Calculated properties

When the manganese lead germanide Mn$_{6}$PbGe (P4/mmm, No. 123) is calculated with PET-OMat-S (machine-learned potential) (remark: not the ground state), the volume is 13.2 Å³/atom.

We ran PBE on the indium gallium aluminum antimonide InGaAlSb$_{3}$ (P3m1, No. 156) (+1.2% uniaxial strain along [11-20]) and found that its E(ε) − E(0) is 0.798 meV per atom and its uniaxial stress σ (positive in tension) is 0.700 GPa.

When the hafnium zirconium niobium nitride Hf$_{2}$ZrNb$_{2}$N$_{5}$ (Immm, No. 71) (+2.25% biaxial strain in the (001) plane) is calculated with PBEsol, the calculated energy band gap is 0.00 eV.

When Cs$_{2}$RbGe$_{3}$I$_{9}$ (P$\bar{3}$m1, No. 164) is calculated with PBEsol, the m$_{h}$* (harmonic average over directions) is 0.061 m0.

We ran PBEsol on the aluminum antimonide AlSb (-3% uniaxial strain along [001]) and found that its E(ε) − E(0) is 4.288 meV per atom and its uniaxial stress σ (positive in tension) is -1.528 GPa.

We ran r²SCAN on WMoIrCoCu4 (Amm2) (+0.5% biaxial strain in the (001) plane) and found that its a is 4.287 Å, its lattice parameter b is 5.238 Å, its lattice constant c is 9.243 Å, its volumetric mass density is 12.56 g/cc, its nearest-neighbor distance averaged over all atoms is 2.494 Å and its shortest Mo nearest-neighbour distance is 2.484 Å.

We ran r²SCAN on CuAgCr2Ti2S8 (Imm2) (+3% uniaxial strain along [100]) and found that its net magnetization is 0.43 μ_B/atom.

We ran PBEsol on GaAl$_{2}$N$_{2}$As (P3m1, No. 156) and found that its elastic modulus C$_{33}$ is 261.6 GPa and its elastic modulus C$_{44}$ is 23.66 GPa.

When Ge2Pb9C (P3m1) is calculated with r2SCAN+rVV10, the D(E) averaged from about 0.4 eV below to about 0.4 eV above E$_{F}$ is 0.323 states/eV per atom.

When the vanadium tungsten oxide VWO$_{5}$ (Amm2, No. 38) is calculated with PBE+rVV10L, the D(E) averaged from about 0.2 eV below to about 0.2 eV above E$_{F}$ is 0.349 states/eV per atom, the spin polarization near the Fermi level is 69.29 % and the largest local spin magnetic moment μ$_{spin}$ is 0.752 μB.

We ran HSE06 on zinc-blende CdSe (F-43m) and found that its calculated energy band gap is 1.56 eV. As measured, CdSe (F-43m) has a band gap of 1.68 eV (zincblende, 298 K).

We ran PET-OMat-S (machine-learned potential) on MgTiGeO5 (Amm2) (+1.5% biaxial strain in the (100) plane) and found that its volume is 11.6 Å³/atom.